[r2SCAN+rVV10] pristine (010) facet of β-phase Ga2O3, surface O atom (bonded to 2 Ga, and to Hf of the adsorbate; 0.1 Å below the adsorbate-free surface's top heavy atom; one of 2 alike) beside intact adsorbed HfCp(NMe2)3, coverage 0.73 per nm² (remark: the surface is metastable, as it has a lower form; partly dissociated, with a bond stretched by over 18%; a bond of the surface opens): smallest bonded O–Ga distance = 1.88 angstrom, d_max(O–Ga) = 1.95 angstrom, O–Hf(ads) bond length = 2.02 angstrom